With MACE-MPA-0 (machine-learned potential), we obtain for a neutral vacancy on the Al sublattice (site 1 of 3) in InAl3N4 (space group P3m1) (32-atom simulation cell, with respect to the elemental phases) a ΔEf of 8.35 eV.
Calculations on a neutral vacancy on the Te sublattice in NaSbTe2 (space group R-3m) (28-atom simulation cell, with respect to the elemental phases) with vdW-DF-C09 (remark: doubtful: it includes the strain energy of another functional's geometry) yield a ΔEf of 1.97 eV.
Calculations on a neutral vacancy on the Sb sublattice (next to 1 Al, 1 Ga and 2 In) in In4GaAlSb6 (space group Pm) (24-atom simulation cell, with respect to the elemental phases) with LAK (remark: doubtful: it includes the strain energy of another functional's geometry) yield a ΔEf of 2.48 eV.
With PET-MAD-S 1.6 (machine-learned potential), we obtain for a neutral vacancy on the As sublattice (site 2 of 3) in Nb2AsP (space group Cm) (36-atom simulation cell, with respect to the elemental phases) a ΔEf of 3.79 eV.
With rSCAN, we obtain for a neutral vacancy on the Si sublattice in SnSiO4 (space group Cmmm) (biaxial ε∥ = +0.8% on (001) ≡ {001}_tet, 24 atoms/cell, μi from the pure elements) (remark: doubtful: it includes the strain energy of another functional's geometry) a ΔEf of 14.15 eV.
Calculations on a neutral Pd vacancy (next to 4 Se and 2 Te) in Pd2TeSe3 (space group Pc) (24-atom cell, from the pure elements) with rev-vdW-DF2 yield a ΔEf of 0.79 eV.
Calculations on neutral interstitial Zn in MgZnSn2O6 (space group R3) (40-atom simulation cell, with respect to the elemental phases) with PBEsol yield a ΔEf of 2.99 eV.
Calculations on neutral Ga on the As site (site 1 of 5) in Ga4AlAs5 (space group R3m) (30-atom simulation cell, with respect to the elemental phases) with MACE-MPA-0 (machine-learned potential) yield a ΔEf of 1.35 eV.
Calculations on a neutral vacancy on the Na sublattice (site 2 of 2) in sodium peroxide (space group P-62m) (36-site supercell, μ_Na at the Na-rich limit) with LDA (remark: doubtful: it includes the strain energy of another functional's geometry) yield a ΔEf of 2.57 eV.
Calculations on neutral B in an interstitial position in ZrNb3C4 (space group R-3m) (32-atom simulation cell, with respect to the elemental phases) with PET-OMat-S (machine-learned potential) yield a ΔEf of 2.96 eV.
Calculations on neutral Si on the Mg site in MgZnSiO4 (space group Imma) (28-atom simulation cell, with respect to the elemental phases) with AM05 (remark: doubtful: it includes the strain energy of another functional's geometry) yield a ΔEf of 4.71 eV.
Calculations on a neutral vacancy on the Mo sublattice in MoRuN2 (space group P6_3/mmc) (32-atom simulation cell, with respect to the elemental phases) with LDA (remark: doubtful: it includes the strain energy of another functional's geometry) yield a ΔEf of 1.86 eV.